Computed values

crystal, space group, case, method, minimum S-C distance [Å], S–vacancy distance (vacancy on the nearest ideal W site) [Å]
WC (tungsten carbide), "P-6m2, #187", "S at a vacancy trap on the W sublattice, S adjacent to 2 C", r2SCAN, 1.83, 0.61